DFT results

crystal, symmetry, case, functional, remark, result
SrNiCu2, R3m, "(11-20) surface, 10.3 Å film", MS1, -, density of states within about 0.2 eV of the Fermi energy 0.513 states/eV per atom
Ti2HfTe6, "P-31m, trigonal", "ultrathin sheet, thickness 1 layer", rVV10, doubtful, density of states within about 0.2 eV of the Fermi energy 0.535 states/eV per atom
IrSnSe4, C2/m, "sheet, 1 layer", r²SCAN+D3(BJ), -, density of states within about 0.2 eV of the Fermi energy 0.801 states/eV per atom
Cr8W, "I4/mmm, tetragonal", -, TASK, -, density of states within about 0.2 eV of the Fermi energy 0.549 states/eV per atom
In5Ti2Zr, "I4/mmm, tetragonal", -, HSEsol, -, density of states within about 0.2 eV of the Fermi energy 0.363 states/eV per atom
Ta3Au, P4/mmm, "(110) surface, 9.5 Å film", DFT (PBEsol), doubtful, density of states within about 0.2 eV of the Fermi energy 0.935 states/eV per atom
Ni5Co(001) surface, "P2/m, monoclinic", d_slab = 12.0 Å, DFT (PBEsol), -, density of states within about 0.2 eV of the Fermi energy 1.439 states/eV per atom; electron spin polarization in an energy window around E_F -76.77 %; highest spin moment of any atom 1.741 μ_B
Al4Cu3Mn(110) surface, "P4/mmm, tetragonal", d_slab = 8.2 Å, HISS, -, density of states within about 0.2 eV of the Fermi energy 0.194 states/eV per atom; electron spin polarization in an energy window around E_F -26.59 %; highest spin moment of any atom 4.262 μ_B